Task: estimate the r2SCAN result for PtCoO2 (space group R-3m) (at 10 GPa).
Answer: density of states N(E) averaged over approximately EF ± 0.2 eV 0.125 states/eV per atom

Q: What does HSE06 give for BaSrAs2 (space group P-6m2) (at the lattice parameters of BaCaAs2)?
A: The calculated min. direct gap is 1.131 eV.

Q: What does LDA give for Hf2AlN (space group P63/mmc) (at the lattice parameters of Ti2AlN)?
A: The density of states N(E) averaged over approximately EF ± 0.2 eV is 0.321 states/eV per atom.

Q: What does r2SCAN give for AlBP2 (space group P-4m2) (at 8 GPa)?
A: The lowest zone-centre optic mode frequency (negative when imaginary) is 188.8 cm⁻¹.

Task: estimate the TM result for ScZrIr2 (space group Fm-3m).
Answer: density of states N(E) averaged over approximately EF ± 0.2 eV 0.809 states/eV per atom and mean magnitude of the group velocity on the Fermi surface 4.671 10⁵ m/s

Task: estimate the PBEsol result for Rb2SeCl4IBr (space group I4mm) (+1.5% [100]/[001] shear strain) (remark: without LO-TO splitting).
Answer: highest Γ-point phonon frequency 264 cm⁻¹

Task: estimate the r2SCAN result for K2NaBi (space group P63/mmc).
Answer: calculated electronic band gap 0.39 eV

Task: estimate the HISS result for VSbO5 (space group C2/c) (remark: doubtful: the cell is unstable against strain in DFT).
Answer: bulk modulus 99 GPa